Calculated properties

| compound | symmetry | theory | real relative permittivity (n² − k²) at 633 nm | imaginary permittivity ε″ at 633 nm |
|---|---|---|---|---|
| In2LaMg3 | Immm, #71 | r2SCAN | -5.2 | 32 |
| IrNb2Zr | F-43m, #216 | r2SCAN | -4.7 | 33 |
| La2Sc2Ge2C | I4/mmm | r2SCAN | 2.6 | 13 |
| TaRhB | Cmcm | r2SCAN | 4.1 | 25 |
| Mg2Ag8Sn | C2/m | r2SCAN | -17 | 9.8 |
| In2Mg3Pd3 | Immm, #71 | r2SCAN | -17 | 18 |
| Ca7Mg6Si14 | P6/mmm, #191 | r2SCAN | 11 | 14 |
| CCuNiSc2 | P4/mmm, #123 | r2SCAN | 3.0 | 15 |
| AlMg2Rh2 | P4/mbm, #127 | r2SCAN | 1.9 | 15 |
| GeSb3Se2Y6 | C2/m, #12 | r²SCAN+rVV10 | 7.8 | 11 |
| Al2Sr3Zn4 | C2/m, #12 | r2SCAN | -10 | 18 |
| Al2Ga6Sc | P21/c, #14 | r2SCAN | -22 | 33 |
| CuGe4Pd3Sr2 | P-4m2, #115 | r2SCAN | -4.7 | 11 |
| ordered SrIn1.5Ga2Al0.5 | P-4m2, #115 | r2SCAN | 0.17 | 29 |
| AgLa | Cmcm, #63 | r2SCAN | -8.3 | 11 |
| Cu4MgScSn2 | P4/mmm, #123 | r2SCAN | -3.9 | 29 |
| BSi2Ti6 | P-62m, #189 | r2SCAN | -6.5 | 20 |
| AuBa2Ni2 | Immm, #71 | r2SCAN | 1.3 | 16 |
| Ti6As2O | C2/m | r2SCAN | -0.51 | 24 |
| Co2PSn | Pmmn, #59 | r2SCAN | 0.87 | 17 |
| CrH6Mg2 | Fm-3m, #225 | r2SCAN | 2.0 | 0.15 |
| Cu3Ta4 | P6/mmm, #191 | r2SCAN | -1.9 | 17 |
| Al5Si | Cmmm | r2SCAN | -51 | 43 |
| Ag4Ca2La | Immm, #71 | r2SCAN | -8.3 | 8.4 |